DFT results

We ran r2SCAN on HSE06 geometries on a defect pair of a Mg-for-Al substitution and a Si-for-Al substitution in alpha-Al2O3 (charge +1, spin 1/2, about C1 symmetry, nucleus: O with 4 Al at 1.88 to 2.04 Å, 2.47 Å from the atom with the most spin) (remark: in a test radical the isotropic part was over 25% off the all-electron value) and found that its a_iso(¹⁷O) is -27.7 MHz and its ¹⁷O anisotropic hfi parameter (A∥ − a)/2 is -31.1 MHz. We ran HSE06 on a defect pair of a W-for-Hf substitution and an O vacancy in baddeleyite-type HfO2 (charge -1, spin 3/2, on the O site with 3 Hf at a mean 2.08 Å, about C1 symmetry, nucleus: O with 2 Hf at 2.03 to 2.13 Å and 1 W at 2.07 Å, 2.07 Å from the atom with the most spin) and found that its a_iso(¹⁷O) is 1.42 MHz, its ¹⁷O anisotropic hfi parameter (A∥ − a)/2 is 2.17 MHz, its CQ(¹⁷O) is -2.31 MHz, its η is 0.54, its Voronoi spin population of the atom is 0.123 electrons and its Np↑ − Np↓ in the atom's PAW sphere is 0.033 electrons. We ran HSE06 on Hf on Y's site next to interstitial O in cubic Y2O3 (Ia-3) (charge 0, spin 1/2, on the Y site with 6 O at a mean 2.28 Å, about C1 symmetry, nucleus: O with 4 Y at 2.23 to 2.32 Å, 2.82 Å from the atom with the most spin) (remark: this charge is never the stable one) and found that its a_iso(¹⁷O) is -5.34 MHz, its ¹⁷O anisotropic hfi parameter (A∥ − a)/2 is -4.45 MHz, its CQ(¹⁷O) is -0.73 MHz, its η is 0.59, its Voronoi spin population of the atom is 0.024 electrons and its local s-channel spin population (PAW-sphere projection) is 0.001 electrons. We ran PBEsol on HSE06 geometries on Sc on Mg's site next to Ti on Mg's site in MgO (Fm-3m) (charge +1, spin 1, about C2v symmetry, nucleus: O with 1 Sc at 2.10 Å and 5 Mg at 2.13 to 2.14 Å, 3.6 Å from the atom with the most spin, mean of 2 alike) and found that its a_iso(¹⁷O) is 0.12 MHz, its ¹⁷O anisotropic hfi parameter (A∥ − a)/2 is -0.38 MHz, its CQ(¹⁷O) is 0.54 MHz and its Voronoi spin population of the atom is 0.006 electrons. We ran HSE06 on Ga on Hf's site next to a vacancy of O in HfZrO4 (Pc) (polar orthorhombic phase, Hf and Zr in alternate (001) planes, charge +2, spin 1/2, on the O site with 2 Hf and 1 Zr at a mean 2.11 Å, about C1 symmetry, nucleus: O with 1 Ga at 2.01 Å, 1 Zr at 2.32 Å and 1 Hf at 2.41 Å, with the most spin) and found that its a_iso(¹⁷O) is -53.4 MHz, its ¹⁷O anisotropic hfi parameter (A∥ − a)/2 is -129 MHz, its CQ(¹⁷O) is -13.6 MHz, its η is 0.30, its Voronoi spin population of the atom is 0.864 electrons and its local s-channel spin population (PAW-sphere projection) is 0.013 electrons. We ran DD-PBE0 on HSE06 geometries on a defect pair of an O-for-As substitution and a Si-for-Ga substitution in zinc-blende GaAs (charge -1, spin 1/2, about Cs symmetry, nucleus: O with 1 Si at 1.60 Å and 1 Ga at 1.95 Å, part of the defect, 2.95 Å from the atom with the most spin) (remark: this charge is never the stable one; rough, as it's sensitive to the k-mesh) and found that its a_iso(¹⁷O) is -2.16 MHz and its ¹⁷O anisotropic hfi parameter (A∥ − a)/2 is -2.17 MHz. We ran r2SCAN on HSE06 geometries on C on Si's site next to Zr on Si's site in α-quartz SiO2 (P3221) (charge -1, spin 1/2, about C1 symmetry, nucleus: O with 2 Si at 1.60 Å, 2.72 Å from the atom with the most spin) (remark: a lower, rearranged state exists; in a test radical the isotropic part was over 25% off the all-electron value) and found that its a_iso(¹⁷O) is -9.32 MHz and its ¹⁷O anisotropic hfi parameter (A∥ − a)/2 is -2.66 MHz. When a defect pair of an O-for-P substitution and an O-for-P substitution in zinc-blende InP (F-43m, #216) (charge +1, spin 1/2, about Cs symmetry, nucleus: O with 4 In at 2.27 to 2.43 Å, part of the defect, 2.43 Å from the atom with the most spin) is calculated with r2SCAN on HSE06 geometries (remark: this charge is never the stable one; in a test radical the isotropic part was over 25% off the all-electron value), the a_iso(¹⁷O) is -102 MHz and the ¹⁷O anisotropic hfi parameter (A∥ − a)/2 is -9.06 MHz. When a defect pair of a Nb-for-Zr substitution and an O vacancy in m-ZrO2 (charge +2, spin 1/2, on the O site with 3 Zr at a mean 2.09 Å, about C1 symmetry, nucleus: O with 1 Nb at 1.93 Å and 2 Zr at 2.18 to 2.24 Å, 1.93 Å from the atom with the most spin) is calculated with DD-PBE0 on HSE06 geometries, the a_iso(¹⁷O) is 2.92 MHz, the ¹⁷O anisotropic hfi parameter (A∥ − a)/2 is -3.08 MHz and the Voronoi spin population of the atom is 0.017 electrons. We ran DD-PBE0 on HSE06 geometries on a defect pair of Si on the Hf site and a Ti-for-Hf substitution in zircon-type HfSiO4 (charge +1, spin 1/2, about C1 symmetry, nucleus: O with 1 Si at 1.64 Å and 2 Hf at 2.14 to 2.24 Å, 2.54 Å from the atom with the most spin) and found that its a_iso(¹⁷O) is -16.7 MHz, its ¹⁷O anisotropic hfi parameter (A∥ − a)/2 is -14.9 MHz and its Voronoi spin population of the atom is 0.083 electrons. When a defect pair of a B-for-Si substitution and O on the N site in sinoite (Si2N2O) (charge +1, spin 1/2, about C1 symmetry, nucleus: O with 1 B at 1.35 Å and 1 Si at 1.66 Å, 2.47 Å from the atom with the most spin) is calculated with DD-PBE0 on HSE06 geometries, the a_iso(¹⁷O) is -8.81 MHz, the ¹⁷O anisotropic hfi parameter (A∥ − a)/2 is -5.80 MHz, the CQ(¹⁷O) is -6.17 MHz and the Voronoi spin population of the atom is 0.030 electrons. We ran HSE06 on a Hg-for-Ti substitution in tetragonal SrTiO3 (charge -1, spin 1/2, about C1 symmetry, nucleus: O with 1 Ti at 1.91 Å, 1 Hg at 2.09 Å and 4 Sr at 2.56 to 3.04 Å, 2.09 Å from the atom with the most spin, mean of 2 alike) (remark: this charge is never the stable one; some of the distortion may be the host's own) and found that its a_iso(¹⁷O) is -54.4 MHz, its ¹⁷O anisotropic hfi parameter (A∥ − a)/2 is -28.7 MHz, its CQ(¹⁷O) is -6.40 MHz, its η is 0.03, its Voronoi spin population of the atom is 0.170 electrons and its local s-channel spin population (PAW-sphere projection) is 0.008 electrons. When a defect pair of an Al-for-Ge substitution and a Si-for-Ge substitution in alpha-quartz GeO2 (P3121, #152) (charge 0, spin 1/2, about C1 symmetry, nucleus: O with 1 Si at 1.60 Å and 1 Al at 1.70 Å, 2.72 Å from the atom with the most spin) is calculated with DD-PBE0 on HSE06 geometries (remark: HSE06, which gave the structure, may spread the hole too far), the a_iso(¹⁷O) is -1.78 MHz, the ¹⁷O anisotropic hfi parameter (A∥ − a)/2 is -4.86 MHz, the CQ(¹⁷O) is -3.96 MHz and the Voronoi spin population of the atom is 0.025 electrons. We ran r2SCAN on HSE06 geometries on Cu on La's site in hexagonal La2O3 (P-3m1) (charge +2, spin 1, about C1 symmetry, nucleus: O with 5 La at 2.67 to 2.78 Å and 2 O at 2.95 to 2.98 Å, with the most spin, mean of 2 alike) (remark: a lower, rearranged state exists; in a test radical the isotropic part was over 25% off the all-electron value) and found that its a_iso(¹⁷O) is -43.0 MHz and its ¹⁷O anisotropic hfi parameter (A∥ − a)/2 is -57.3 MHz. When an Ir-for-Zn substitution in wurtzite ZnO (charge +1, spin 1, about Cs symmetry, nucleus: O with 3 Zn at 1.96 to 2.04 Å and 1 Ir at 2.01 Å, 2.01 Å from the atom with the most spin, mean of 2 alike) is calculated with HSE06, the a_iso(¹⁷O) is -18.7 MHz, the ¹⁷O anisotropic hfi parameter (A∥ − a)/2 is 5.84 MHz, the Voronoi spin population of the atom is 0.146 electrons, the local s-channel spin population (PAW-sphere projection) is 0.005 electrons and the Np↑ − Np↓ in the atom's PAW sphere is 0.100 electrons. We ran DD-PBE0 on HSE06 geometries on a defect pair of a Li-for-Ga substitution and an O vacancy in beta-Ga2O3 (charge +2, spin 1, on the Ga site with 4 O at a mean 1.84 Å and the O site with 3 Ga at a mean 1.91 Å, about Cs symmetry, nucleus: O with 3 Ga at 1.86 to 2.02 Å, 2.5 Å from the atom with the most spin, mean of 2 alike) and found that its a_iso(¹⁷O) is -18.7 MHz, its ¹⁷O anisotropic hfi parameter (A∥ − a)/2 is -13.0 MHz, its CQ(¹⁷O) is 2.87 MHz and its Voronoi spin population of the atom is 0.147 electrons. When a defect pair of a W-for-In substitution and a F interstitial in InGaZnO4 (P2/m, #10) (Ga and Zn ordered in rows, charge +1, spin 1/2, on the In site with 6 O at a mean 2.19 Å, about Cs symmetry, nucleus: O with 1 W at 2.02 Å, 1 Zn at 2.08 Å and 2 In at 2.23 to 2.24 Å, 2.02 Å from the atom with the most spin, mean of 2 alike) is calculated with r2SCAN on HSE06 geometries (remark: sensitive to the k-mesh; in a test radical the isotropic part was over 25% off the all-electron value), the a_iso(¹⁷O) is -12.3 MHz and the ¹⁷O anisotropic hfi parameter (A∥ − a)/2 is -4.90 MHz. When N on O's site next to a vacancy of O in ZrSiO4 (I41/amd) (charge +2, spin 1/2, about Cs symmetry, nucleus: O with 1 Si at 1.63 Å and 2 Zr at 2.10 to 2.37 Å, 2.94 Å from the atom with the most spin, mean of 2 alike) is calculated with r2SCAN on HSE06 geometries (remark: in a test radical the isotropic part was over 25% off the all-electron value), the a_iso(¹⁷O) is -5.69 MHz and the ¹⁷O anisotropic hfi parameter (A∥ − a)/2 is -2.84 MHz. We ran r2SCAN on HSE06 geometries on a Cr-for-Ti substitution in anatase TiO2 (I41/amd, #141) (charge +2, spin 1, about Cs symmetry, nucleus: O with 1 Cr at 2.01 Å and 2 Ti at 2.13 to 2.24 Å, 2.01 Å from the atom with the most spin) (remark: a lower, rearranged state exists; the ground state is unsure; in a test radical the isotropic part was over 25% off the all-electron value) and found that its a_iso(¹⁷O) is -50.1 MHz and its ¹⁷O anisotropic hfi parameter (A∥ − a)/2 is -61.1 MHz. When a W-for-Sn substitution in rutile SnO2 (charge +1, spin 1/2, about D2h symmetry, nucleus: O with 1 W at 1.99 Å and 2 Sn at 2.10 to 2.11 Å, 1.99 Å from the atom with the most spin, mean of 4 alike) is calculated with r2SCAN on HSE06 geometries (remark: sensitive to the k-mesh; in a test radical the isotropic part was over 25% off the all-electron value), the a_iso(¹⁷O) is -2.97 MHz and the ¹⁷O anisotropic hfi parameter (A∥ − a)/2 is -2.60 MHz.